First-principles data

formula  space group  case  theory  remark  result
tetragonal FePb2  P4_2/mnm, tetragonal  -  optB88-vdW  not the ground state; doubtful: it includes the strain energy of another functional's geometry  heat of formation 0.5 eV atom⁻¹
rhombohedral CaLa2O6Zr  R3, rhombohedral  -  mBEEF  -  computed E_g (direct) 4.949 eV
orthorhombic AgLuSe3Sr  Cmcm, orthorhombic  -  HSE  -  computed E_gap 2.3 eV
orthorhombic BaMg2SSe2  Imm2, orthorhombic  -  PET-OMat-S (machine-learned potential)  -  highest zone-center phonon frequency of the computed cell 296.1 cm^-1; mixing enthalpy with respect to Immm BaMg2S3 and Immm BaMg2Se3 1.800 meV atom⁻¹
cubic Cu  Fm-3m, cubic  +1% uniaxial deformation along [110]  MS-PBEl  -  density of states within about 0.2 eV of the Fermi energy 0.297 states/eV per atom; average Fermi velocity 10.97 10⁵ m/s; elastic strain energy 0.532 meV atom⁻¹; uniaxial stress (+ tensile, − compressive) 1.012 GPa
tetragonal BaSrTe2  P4/mmm, tetragonal  -1% uniaxial deformation along [001]  M06  -  computed E_gap 3.0 eV
monoclinic NiV  P2_1/m, monoclinic  +0.8% uniaxial deformation along [010]  OFR2  -  density of states within about 0.2 eV of the Fermi energy 1.215 states/eV per atom; average Fermi velocity 2.497 10⁵ m/s; elastic strain energy 0.810 meV atom⁻¹; uniaxial stress (+ tensile, − compressive) 2.498 GPa
rhombohedral Al6AsBP6  R3m, rhombohedral  -  revPBE0  -  lowest zone-center optical phonon frequency (negative if imaginary) 54.19 cm^-1
tetragonal HfO8SiZr2  I-42m, tetragonal  under an applied pressure of 10 GPa  HSE  -  computed E_g (direct) 6.301 eV
triclinic AlGaIn2Te6  P1, triclinic  -  PET-MAD-S 1.6 (machine-learned potential)  without LO-TO splitting  top zone-centre optical mode 330 cm^-1
cubic CoMo3  Pm-3n, cubic  -  DFT-LDA  -  density of states within about 0.2 eV of the Fermi energy 1.239 states/eV per atom; spin polarization near E_F -25.08 %; max. atomic spin moment m_s 0.909 Bohr magnetons
Li2Nb2Se3S  P3m1  -  r²SCAN  -  computed E_gap 0.7 eV